Simulation summary

GaV3O9 in C2/c
functional: DFT (r2SCAN)
bulk modulus: 44 GPa

TaFeCoPt in Pmmm
functional: DFT (r2SCAN)
bulk modulus: 240 GPa

V3O5F in Pmn21
functional: r2SCAN+U
bulk modulus: 188 GPa

alpha-hexacelsian (BaAl2Si2O8)
functional: DFT (r2SCAN)
bulk modulus: 89 GPa

Rh3Cu4 in I4/mmm
functional: DFT (r2SCAN)
bulk modulus: 201 GPa

CrNbSe4 in P2/m
functional: r2SCAN+rVV10
bulk modulus: 34 GPa

pyrochlore Pr2Zr2O7
functional: DFT (r2SCAN)
bulk modulus: 174 GPa

Cu2AgAu2Al2 in C2/m
functional: DFT (r2SCAN)
bulk modulus: 130 GPa

Sr2MgIr4Ga3 in P-4m2
functional: DFT (r2SCAN)
bulk modulus: 114 GPa

TaNb2Si6 in C222
functional: DFT (r2SCAN)
bulk modulus: 188 GPa

Pd8Au2Sn in C2/m
functional: DFT (r2SCAN)
bulk modulus: 173 GPa

Cr2ZrSe4 in C2/m
functional: DFT (r2SCAN)
bulk modulus: 69 GPa

Ir2In2B in Immm
functional: DFT (r2SCAN)
bulk modulus: 164 GPa

Sr3Ag2Fe2O5Se2 in I4/mmm
functional: DFT (r2SCAN)
bulk modulus: 92 GPa

Ag2Ir3O8 in C2/m
functional: DFT (r2SCAN)
bulk modulus: 84 GPa

La9Ni5O19 in Fmm2
functional: r2SCAN+U
bulk modulus: 132 GPa